Mn3WO6 [R-3], neutral O interstitial, 40-atom cell; r²SCAN (remark: not the ground state); total spin magnetic moment of the cell: 58 Bohr magnetons; maximum spin magnetic moment on a single atom: 4.327 Bohr magnetons
Pd4Cu3In2 [C2/m], (010) surface, 8.1 Å film; PBEsol; WF: 4.64 eV
alpha-SnO, thallium replacing tin (Tl_{Sn}), doped with 12.5% thallium; LDA; electronic DOS in a window of about ±0.4 eV centered on the Fermi energy: 0.114 states/eV per atom
SrLa2Ag2Al7 [C2/m, no. 12]; vdW-DF2; electronic DOS in a window of about ±0.4 eV centered on the Fermi energy: 0.443 states/eV per atom
RuCu3Ni5 [Imm2, no. 44]; r²SCAN; VRH Poisson's ratio: 0.327; polycrystalline longitudinal elastic wave velocity vl: 5.646 km/s; transverse elastic wave velocity in the polycrystal: 2.861 km/s; θD from elastic constants: 425.8 K
Fe8Co2Si [C2/m], (100) surface, 13.7 Å film; HSEsol; electronic DOS in a window of about ±0.2 eV centered on the Fermi energy: 0.272 states/eV per atom; spin polarisation of the electronic states near the Fermi level: -14.36 %; maximum spin magnetic moment on a single atom: 3.231 Bohr magnetons
RbNaTlBi, (11-20) thin film, around 11 Å in thickness, indices relative to the ordered structure's axes, outermost Na exchanged for In; HSE12s; electron affinity: 3.03 eV
Ge2SbS3 [P21/m, no. 11], two-dimensional (2D) nanosheet, 2-layer stack; rVV10; electronic DOS in a window of about ±0.2 eV centered on the Fermi energy: 0.199 states/eV per atom